* fluorinated rutile TiO2(110), with 5.2 terminal F and 5.2 bridging F per nm², surface O atom (bonded to 3 Ti; 3.1 Å below the surface's top heavy atom; one of 6 alike): r²SCAN+rVV10 (remark: one of several forms of this termination; the surface is metastable, as it has a lower form) d$_{min}$(O–Ti) 1.90 Å, longest O-Ti bond distance 2.02 Å
* O-terminated TiN(111) (1 ML of O on the sites of the next N layer, with H on one third of the O atoms), surface O atom (bonded to 3 Ti, and to Ti of the adsorbate; 0.1 Å above the adsorbate-free surface's top heavy atom) beside intact adsorbed TiCl4, coverage = 1.08/nm2: r²SCAN+rVV10 (remark: an idealized termination) d$_{min}$(O–Ti) 2.14 Å, longest O-Ti bond distance 2.16 Å, substrate–adsorbate bond distance d(O–Ti) 1.90 Å